Sr5InGa5 in P-6m2, no. 187
functional: r2SCAN
strontium 4d density of states at the Fermi energy per eV per strontium atom: 0.50
indium 5s density of states at the Fermi energy per eV per indium atom: 0.011
indium 5p density of states at the Fermi energy per eV per indium atom: 1.60
gallium 4s density of states at the Fermi energy per eV per gallium atom: 0.035
gallium 4p density of states at the Fermi energy per eV per gallium atom: 0.38

Ni9Ga2Sn in P4/mmm, no. 123
functional: r2SCAN
D(E_F) with spin-orbit interaction: 0.59 per eV per atom

ScPd14Ga in P4/mmm, no. 123
functional: r2SCAN
number of 3d electrons per scandium atom in filled states: 1.6
occupied Sc 3d band center relative to the Fermi level: -2.84 eV
number of 4d electrons per palladium atom in filled states: 9.3
occupied Pd 4d band center relative to the Fermi level: -2.59 eV
number of 4s electrons per gallium atom in filled states: 1.2
occupied Ga 4s band center relative to the Fermi level: -7.00 eV

LaCu2Al2 in I4/mmm, no. 139
functional: r2SCAN
ρλ along the worst axis: 12.0 ×10⁻¹⁶ Ω m²

In7GaP8 in F-43m, no. 216
functional: GW (G0W0@r²SCAN)
computed E_gap: 1.46 eV

CuInS2 in Pna2_1, no. 33
functional: r²SCAN shifted to the HSE06 gap
computed excess of the optical onset over the energy gap: 0.02 eV
E_onset (direct absorption, α = 10/μm): 2.63 eV
absorption coefficient at 589 nm from direct transitions: 7.5 per μm
theoretical maximum power conversion efficiency of a 0.5 μm thick solar cell from direct absorption: 32.2 %

CdFeSn(PO4)3 in R3c, no. 161
functional: r²SCAN+U
avg. Bader charge (Cd): 1.47 e
avg. Bader charge (Fe): 2.09 e
avg. Bader charge (Sn): 2.77 e
avg. Bader charge (P): 3.91 e
avg. Bader charge (O): -1.50 e

Re3Fe2 in P4_132, no. 213
functional: r2SCAN
density of electronic states at ε_F: 0.81 per eV per atom

GdV2Al20 in Fd-3m, no. 227
functional: r2SCAN
V_zz at the V nucleus: -2.41 ×10²¹ V/m²
EFG asymmetry parameter η at the V site: 0.01
V NQCC (absolute value): 3.03 MHz
highest ν_NQR(V): 0.650 MHz

C12H20OS4 in P-1
functional: r²SCAN+rVV10
hole mass 5° off [01−1]: 5.3 m_0
hole effective mass at 18° from the a* axis: 25 m_0

Y2Co2Ga3 in C2/m, no. 12
functional: r2SCAN
avg. Bader charge (Y): 1.57 e
avg. Bader charge (Co): -0.90 e
avg. Bader charge (Ga): -0.45 e

RbPuVCl6 in P-31c, no. 163
functional: r²SCAN+U+rVV10
density-of-states mass of conduction electrons: 15 m_0
N_c at 300 K: 1.4e+21 cm⁻³
energy separation to the next conduction band of the same spin: 0.02 eV
hole density-of-states effective mass: 24 m_0
effective density of states for holes at T = 300 K: 2.9e+21 cm⁻³
energy offset ΔE to the next same-spin valence band: 0.16 eV

WFeRuIr in Pmmm
functional: r2SCAN
ε_2^inter(0.5 eV): 108
ε_2^inter(0.75 eV): 62
ε_2^inter(1 eV): 55
ε_2^inter(1.25 eV): 54
ε_2^inter(1.5 eV): 53
ε_2^inter(2 eV): 40

Y4SnGeC in Cmcm
functional: r2SCAN
total solar absorptance of an opaque surface: 55 %
visible light transmittance of a 10 nm film: 28 %
spectral width of the hyperbolic regime: 0.00 eV
mean imaginary part of the interband dielectric function from 800 to 2500 nm: 18

NdRh3C in Pm-3m
functional: r2SCAN
L* value: 78
CIELAB red-green coordinate a*: -6
CIELAB b*: 2
CIELAB chroma C*: 6

ScMgAu4Zn2 in R-3m, no. 166
functional: r2SCAN
volume: 16.9 A^3/atom

Sr2CuSn6 in Amm2, no. 38
functional: r2SCAN
D(E_F) with spin-orbit interaction: 0.36 per eV per atom

Sr3Ni4Sn4 in I-43m, no. 217
functional: r2SCAN
μ_0M_s: 0.094 T
DOS spin polarization at E_F: 82 %

Rb4US5 in I4, no. 79
functional: r²SCAN+rVV10
sulfur 3p band centre (filled states only, valence band top at zero): -1.34 eV

Y4Mg3Ir in P4/mmm
functional: r2SCAN
ε_2^inter(0.5 eV): 70
ε_2^inter(0.75 eV): 31
ε_2^inter(1 eV): 24
ε_2^inter(1.25 eV): 19
ε_2^inter(1.5 eV): 18
ε_2^inter(2 eV): 14

Hf2ZrNi2Pd2P4 in Pm
functional: r2SCAN
Bader volume averaged over Hf sites: 13.1 Å^3
Bader volume averaged over Zr sites: 12.8 Å^3
Bader volume averaged over Ni sites: 11.9 Å^3
Bader volume averaged over Pd sites: 17.3 Å^3
Bader volume averaged over P sites: 18.6 Å^3

SrMgSi2 in Pnma, no. 62
functional: r2SCAN
reflectance at 450 nm: 45 %
reflectance at 550 nm: 41 %
reflectance at 633 nm: 41 %
reflectance at 650 nm: 41 %

ZrTi3Mn2 in P4/mmm, no. 123
functional: r2SCAN
unscreened Drude plasma energy: 3.50 eV
lowest bare plasma energy over all polarisations: 2.42 eV
lowest plasmon energy: 9.75 eV
total solar absorptance of an opaque surface: 40 %
visible light transmittance of a 10 nm film: 19 %
spectral width of the hyperbolic regime: 0.00 eV

Pd12SnSb3 in P4/mmm, no. 123, recoil-free γ-ray resonance absorption by tin-119
functional: r2SCAN
δ_IS (Sn, rel. to CaSnO3 or SnO2): 1.67 mm/s
electric quadrupole splitting at the tin nucleus: 0.07 mm/s
V_zz at the Sn nucleus: -0.86 ×10²¹ V/m²
EFG asymmetry parameter η at the Sn site: 0.00

Sr(PF6)2 in P-4m2, no. 115
functional: r²SCAN+rVV10
electron effective mass m*: 0.65 m_0

Sc4Rh3Al in P4/mmm, no. 123
functional: r2SCAN
real part of the relative permittivity at 633 nm: -2.7
ε_2 at 633 nm: 8.9

WO2F2 in Pmc21
functional: r²SCAN+rVV10
V_zz at the W nucleus: 11.6 ×10²¹ V/m²
EFG asymmetry parameter η at the W site: 0.35
V_zz at the F nucleus: 7.90 ×10²¹ V/m²
EFG asymmetry parameter η at the F site: 0.04

Nb2Mo in I4/mmm, no. 139
functional: r2SCAN
σ_abs/V for a small spherical nanoparticle in water at λ = 400–700 nm: 11 μm²/μm³
σ_abs/V for a small spherical nanoparticle in water at λ = 700–1350 nm: 3.9 μm²/μm³

RbLiZnPo2 in I-4m2, no. 119
functional: r²SCAN + spin-orbit coupling
spin splitting of the valence band: 3 meV
valence-band spin-splitting coefficient α: 0.19 eV Å
conduction-band spin splitting: 3 meV
k-linear conduction-band spin-splitting coefficient: 0.42 eV Å

BaAu3In3 in Pmmn, no. 59
functional: r2SCAN
real part of the relative permittivity at 633 nm: -8.8
ε_2 at 633 nm: 14

V2Co9Ni in P4/mmm, no. 123
functional: r2SCAN
μ_0M_s: 0.94 T
DOS spin polarization at E_F: -89 %

BiSF in Pnma, no. 62
functional: r²SCAN+rVV10 shifted to the HSE06 gap
static index of refraction (electronic only): 2.84
electronic dielectric constant: 8.05
n(589 nm): 3.08
Δn (long-wavelength limit): 0.112
optical anisotropy Δn (589 nm): 0.154
reciprocal dispersive power: 9.1